DFT results

Formula & Space group & System & Functional & Remark & Result & measured \\
\hline
(001) Pt₈Te surface & No. 139 & 4.0 Å thin film & PET-OMat-S (machine-learned potential) & - & surface formation energy 1.4 J/m² & - \\
V₂Al₃ & No. 12 & - & DFT-HSE06 & doubtful: the average over energy may be far from the value at the Fermi level itself, and can even change the other way & density of states N(E) averaged over approximately EF ± 0.4 eV 0.242 states/eV per atom & - \\
InGa5Se5S & Cm & sheet, 1 layer & HISS & doubtful & conduction-band effective mass 0.19 m_0 & - \\
Ba3YSb3 & C2/c & neutral Sb vacancy (next to 2 Y), 28-atom cell, from the pure elements & DFT-PBEsol & - & E_f 3.3 eV & - \\
La₃Ag₂Al₄ & - & slab cut parallel to the (001) plane, roughly 8 angstroms thick, using the ordered phase's crystallographic axes, outermost aluminum atoms replaced by zinc & DFT-HSE06 & - & computed band gap Eg 0.0 eV & - \\
Hf₃VSe₆Te₂ & No. 6 & freestanding sheet, 1-layer & r2SCAN+D3(BJ) & - & ⟨dNN⟩ 2.638 Å; distance between the outermost atomic planes 3.730 Å; a-axis lattice constant 6.473 Å; length of lattice vector b 7.449 Å & - \\
3R delafossite YCuO₂ & - & Nb_Cu, dopant: Nb, 25% & DD-RSH-CAM & doubtful: the cells may differ in a second way, such as a distortion that only some of them made, so their differences needn't come from the stated change & computed largest Eg near the Fermi energy 0.662 eV; computed energy gap between occupied and unoccupied states 0.662 eV; maximum atom-resolved spin moment 0.912 Bohr magnetons & undoped YCuO2 (phase not stated): optical gap = 3.5 eV \\
Nb2RhAl3 & P63/mmc & neutral Nb vacancy, 36-atom cell & DFT-HSE06 & - & density of states N(E) averaged over approximately EF ± 0.4 eV 0.453 states/eV per atom & - \\
Rh₃InGaS₂ & No. 166 & - & AM05 & - & formation energy per atom -0.5 eV per atom & - \\
K2H2AlOF5 & Cmcm & Co substituting for Al, 1 in 4 & DFT-HSE06 & - & computed largest Eg near the Fermi energy 4.000 eV; computed energy gap between occupied and unoccupied states 4.000 eV; M_tot per cell 4 Bohr magnetons; maximum atom-resolved spin moment 3.285 Bohr magnetons & - \\
(010) Cs₂GeSeTe surface & No. 11 & 4.4 Å thin film & DFT-r2SCAN & - & ionization potential 3.0 eV & - \\
Ag₉Cu₉Al₁₆In₂ & No. 8 & far configuration & PET-OMat-S (machine-learned potential) & - & binding energy Eb of the defect pair (negative for attraction) -0.095 eV & - \\
D019 Ti3In & P63/mmc & - & AM05 & - & density of states N(E) averaged over approximately EF ± 0.4 eV 1.252 states/eV per atom & - \\
MgCu2SiSe3Te & Cm & (010) surface, 4.1 Å film & optPBE-vdW & doubtful: it includes the strain energy of another functional's geometry & surface formation energy 0.5 J/m² & - \\
MgMoO4 & Cmcm & neutral O interstitial, 36-atom cell, from the pure elements & rSCAN & doubtful: it includes the strain energy of another functional's geometry & E_f 1.3 eV & - \\
Sc₂AsTe & No. 194 & V_Sc (q = 0), 32-atom simulation cell & DFT-r2SCAN & doubtful: the average over energy may be far from the value at the Fermi level itself, and can even change the other way & density of states N(E) averaged over approximately EF ± 0.4 eV 0.403 states/eV per atom & - \\